Computed values

r²SCAN+DMFT at 600 K with a fixed double counting, paramagnetic gives AlFeRu<sub>2</sub> in Fm-3m (double counting: fixed, kelvin: 600) a paramagnet's gap by DMFT of 0.0 eV. r²SCAN+rVV10 gives Th<sub>3</sub>La<sub>2</sub> in I4/mmm a volume of 32.9 Å³/atom. r2SCAN gives SnBaSb<sub>2</sub>S<sub>6</sub> in P2<sub>1</sub>/m a formation energy of -0.73 eV/atom. r2SCAN predicts that the (100) surface plane of Re<sub>2</sub>MoIrCu<sub>2</sub>S<sub>8</sub> in I-42m has a surface energy of 0.81 J/m2. HSE06 predicts that Li6Ba6In6NHOF36 in P1 has a calculated band gap of 3.47 eV. LDA predicts that manganese disulphide in Pa-3 has a bulk modulus of 176 GPa. Experiment gives MnS2 (hauerite, Pa-3) a bulk modulus of 76 GPa (static compression). r2SCAN gives Ni<sub>3</sub>CoFe<sub>5</sub>YSi<sub>4</sub> in Ima2 a shear modulus of 58 GPa and a Young's modulus of 155 GPa. PBEsol+DMFT at 600 K with a fixed double counting, paramagnetic gives PdTe<sub>5</sub> in P2/m a paramagnet's gap by DMFT of 0.0 eV, a mass enhancement by DMFT of 1.01, an electronic heat capacity coefficient γ by DMFT, per formula unit of 5.9 mJ/(mol K²), a largest instantaneous local moment along one axis by DMFT of 0.80 μB and a paramagnet's largest lasting local moment along one axis by DMFT of 0.02 μB. r2SCAN gives Co<sub>2</sub>Fe<sub>4</sub>Li<sub>5</sub>As<sub>6</sub> in P2 a formation energy of -0.42 eV/atom. r2SCAN predicts that SnZn<sub>3</sub>Ti<sub>2</sub> in Immm has a volume of 16.1 Å³/atom. r2SCAN predicts that BeFe<sub>6</sub>Si in P-6m2 has a density of 6.95 g/cm³, an energy above competing phases of 86 meV/atom, a cohesive energy of 4.63 eV/atom and a states at Fermi level of 0.49 per eV per atom. r2SCAN predicts that Ti<sub>11</sub>B<sub>18</sub>C<sub>2</sub> in P-6m2 has a shear modulus of 255.9 GPa and a Young's modulus of 577 GPa. r²SCAN+rVV10 gives TiSbTe<sub>4</sub> in P3 a volume of 30.8 Å³/atom. r2SCAN predicts that Cr<sub>11</sub>VTa<sub>4</sub>Ti<sub>2</sub> in P3m1 has a density of 9.78 g/cm³, an energy above competing phases of 41 meV/atom, a cohesive energy of 4.66 eV/atom and a states at Fermi level of 0.54 per eV per atom. r²SCAN+rVV10 gives BaSe2S in P-421m a density of 4.96 g/cm³, an energy above competing phases of 52 meV/atom and a cohesive energy of 3.91 eV/atom. r²SCAN+U gives TiCr<sub>2</sub>O<sub>6</sub> in P4<sub>2</sub>/mnm a density of 4.66 g/cm³ and a states at Fermi level of 0.191 per eV per atom. r2SCAN predicts that NbPS in Immm has a logarithmic mean energy of the phonons that couple in r2SCAN of 19.5 meV, a London penetration depth without defects in r2SCAN of 91 nm, a coherence length without defects in r2SCAN of 80 nm, a spread of the superconducting gap over the Fermi surface in r2SCAN of 131 % and a product of λ and the phonons' mean square energy in r2SCAN of 388 meV². PET-MAD, harmonic, on a structure that the potential relaxed and DFT didn't gives Ru<sub>2</sub>MgSe<sub>5</sub> in Pmn2<sub>1</sub> a lowest optical phonon at Γ (negative if imaginary) by a learned potential of 15 cm⁻¹, a highest phonon at Γ without the LO shift by a learned potential of 327 cm⁻¹, a lowest phonon among the waves that double the cell (negative if imaginary) by a learned potential of 6 cm⁻¹, a most imaginary phonon (negative, or 0 if there is none) by a learned potential of 0 cm⁻¹, a top of the phonon spectrum by a learned potential of 335 cm⁻¹ and a mean phonon frequency by a learned potential of 188 cm⁻¹. r²SCAN+rVV10 predicts that MgGaBi in P3m1 has a bulk modulus of 45 GPa. r2SCAN gives Ru<sub>8</sub>CrV<sub>6</sub>Ti in Pm-3m a volume of 13.6 Å³/atom. r²SCAN+rVV10 gives Cr<sub>2</sub>SiOSe<sub>4</sub> in Pmma a largest atomic moment of 2.81 μB, a magnetisation of 0.00 T, a size of the spin polarisation at Fermi level of 0.00 % and a lead of parallel spins over the best other order of -9 meV per magnetic atom. r²SCAN+U predicts that Cu3O2 in I41/amd has a magnetic moment of 0.00 μB/atom. r2SCAN predicts that Ni<sub>2</sub>La<sub>5</sub>As in C2/c (remark: the magnetic order is undecided) has a magnetic moment of 0.02 μB/atom. r2SCAN gives Ti<sub>2</sub>Zr<sub>2</sub>Al<sub>3</sub>Fe<sub>3</sub>Li<sub>2</sub>O<sub>18</sub> in P321 a formation energy of -2.83 eV/atom.